First-principles data

ordered Sn0.2Ge0.4Si0.4 (Cm)
functional: GFN1-xTB (tight binding)
elastic Debye temperature: 312.1 K

ordered In0.75Ga0.25P (P-43m)
functional: LAK
remark: doubtful: it includes the strain energy of another functional's geometry
energy relative to the Amm2 order: -8.340 meV/atom

InGa3Se3S (P3m1), at 4 GPa
functional: LDA+SOC
remark: doubtful
mean electron effective mass: 0.09 m_e

D03 Fe3Si
functional: PET-OMat-S (machine-learned potential)
remark: without LO-TO splitting
highest zone-center phonon frequency: 337 cm-1

lead cadmium sulfide PbCdS2 (I4/mcm), at 4.5 GPa
functional: r2SCAN meta-GGA
change in volume: -6.433 %

MnCs2Ge3O9 (P63/m)
functional: PBE+U
formation energy: -2.07 eV/atom

ZrSi (P63/mmc), +1.6% biaxial strain in the (0001) plane
functional: DFT (PBEsol)
energy relative to the unstrained cell: 4.226 meV/atom
mean in-plane stress, positive in tension: 2.195 GPa

potassium gold sulfide KAu3S2 (C2/m), -2.25% biaxial strain in the (001) plane, other dimensions held
functional: PET-MAD-S 1.6+D3(BJ) (machine-learned potential)
remark: doubtful: it relaxed to a cell whose proportions differ from the given one's by over 8%
energy relative to the unstrained cell: 7.159 meV/atom
mean in-plane stress, positive in tension: -2.226 GPa

Fe (Fm-3m)
functional: SCAN
density of states within about 0.2 eV of the Fermi level: 1.546 states/eV per atom
mean Fermi velocity: 3.827 10⁵ m/s
shear modulus (Hill average): 210.3 GPa
Young's modulus (Hill average): 526.1 GPa
elastic constant C11: 502.7 GPa
elastic constant C12: 276.2 GPa
experiment: Fe (Im-3m): Young's modulus = 207 GPa (annealed); Fe (α bcc, Im-3m): shear modulus = 82 GPa

cubic AlLaO3 (Pm-3m)
functional: MACE-MPA-0+D3(BJ) (machine-learned potential)
energy relative to the Cmcm structure: -61.18 meV/atom

ordered Cd0.5Hg0.5Se0.5Te0.5 (P3m1)
functional: DFT (PBEsol)
density: 6.871 g/cm³
mean distance to the nearest neighbour: 2.684 Å
lattice constant a: 4.460 Å
lattice constant c: 7.290 Å
mean distance from the Hg site to its 4 nearest neighbours: 2.731 Å

lithium titanium oxide LiTiO2 (P4/mmm)
functional: CHGNet 0.3.0 (machine-learned potential)
bulk modulus: 150 GPa